DFT results

Crystal & Space group & Functional & Result \\
\hline
EuPt$_{2}$ & Fd-3m, no. 227 & DFT-r2SCAN & elastic modulus c$_{11}$ 214 GPa; elastic modulus c$_{12}$ 112 GPa; elastic modulus c$_{44}$ 71.7 GPa \\
barylite (BaBe$_{2}$Si$_{2}$O$_{7}$) & Pnma, no. 62 & DFT-r2SCAN & E$_{f}$ -3.16 eV atom⁻¹ \\
BaMnPuO$_{6}$ & P-31c, no. 163 & DFT-r2SCAN & minimum Mn–O interatomic distance 1.91 Å; minimum Pu–O interatomic distance 2.06 Å; minimum Ba–O interatomic distance 2.69 Å \\
CuIn$_{3}$Ga$_{3}$Ge$_{2}$ & P-62m, no. 189 & DFT-r2SCAN & average Bader charge of Cu -0.41 e; average Bader charge of In 0.39 e; average Bader charge of Ga 0.10 e; average Bader charge of Ge -0.53 e \\
Ba$_{2}$Pd$_{2}$Au & C2/m, no. 12 & DFT-r2SCAN & per-atom electron population of the occupied Ba(5p) states 6.0; DOS-weighted average of E − E$_{F}$ over occupied Ba 5p states -13.67 eV; per-atom electron population of the occupied Pd(4d) states 9.6; DOS-weighted average of E − E$_{F}$ over occupied Pd 4d states -2.21 eV; per-atom electron population of the occupied Au(5d) states 9.8; DOS-weighted average of E − E$_{F}$ over occupied Au 5d states -4.45 eV \\
Y$_{4}$Pd$_{2}$In$_{5}$ & P2/m, no. 10 & DFT-r2SCAN & resistivity × MFP, worst axis 28.4 ×10⁻¹⁶ Ω m² \\
tetragonal UTl2Br5Cl & I4mm & r2SCAN+rVV10 & volume per atom 33.4 Å³/atom \\
Na2NiOsO6 & P21/c & r2SCAN+U shifted to the HSE06 gap & calculated onset energy in excess of the band gap E$_{g}$ 0.15 eV; direct absorption onset at α = 10 μm⁻¹ 2.29 eV; absorption coefficient at 589 nm from direct transitions 0.29 per μm; ideal solar cell efficiency for a 0.5 μm thick absorber with direct absorption only 18.3 % \\
CeAcVN$_{4}$ & Cmcm, no. 63 & DFT-r2SCAN & average Bader charge of Ce 2.02 e; average Bader charge of Ac 2.07 e; average Bader charge of V 1.97 e; average Bader charge of N -1.52 e \\
Y$_{3}$Ge$_{2}$S & Immm, no. 71 & DFT-r2SCAN & reflectance dip wavelength 450 nm; minimum reflectance of the dip 30 % \\
RbLiSnSb$_{2}$ & I-4m2, no. 119 & r2SCAN+rVV10 & average Bader volume of Rb 29.4 Å³; average Bader volume of Li 3.9 Å³; average Bader volume of Sn 30.6 Å³; average Bader volume of Sb 46.5 Å³ \\
ScAu$_{2}$Zn$_{3}$ & P6/mmm, no. 191 & DFT-r2SCAN & average Bader charge of Sc 1.63 e; average Bader charge of Au -1.02 e; average Bader charge of Zn 0.13 e \\